crystal	space group	system	theory	remark	static dielectric constant	experimental value
SrSiO3	Pm-3m	at 10 GPa	DFT (PBEsol)	-	16	SrSiO3 (C2/c) at ambient pressure: static permittivity = 7 (approximate value)
Mg2ScTaO6	R3, No. 146	-	DFT (r2SCAN)	-	18	-
MgZn3S2Se2	Cmm2	-	DFT (PBEsol)	-	9	-
calcia (CaO)	-	[110] axis strained uniaxially by -1.6%	r2SCAN+D3(BJ)	-	13	unstrained CaO (NaCl type, Fm-3m): static permittivity = 11.8
BaSrMgP2	Cm, No. 8	-	r2SCAN+D4	-	15	-
ZrMo2O8	C2/c	-1.6% uniaxial strain along [010]	DFT (r2SCAN)	-	14	-
KLiMgTe2	Cm, No. 8	-	DFT (r2SCAN)	-	7	-
LiZrIrSn	F-43m, No. 216	-	r2SCAN+D3(BJ)	-	26	-
Rb2Au2Se3S	Amm2, No. 38	-	DFT (r2SCAN)	-	9	-
LaVO4	P4/nbm	at 1.5 GPa	DFT (r2SCAN)	-	16	-
Li4OI2	I4/mmm	on the lattice of Li4OBr2	DFT (r2SCAN)	-	9	-
Ba2SeTe	R-3m, No. 166	lattice fixed to that of Pb2SeTe	DFT (PBEsol)	doubtful	13	-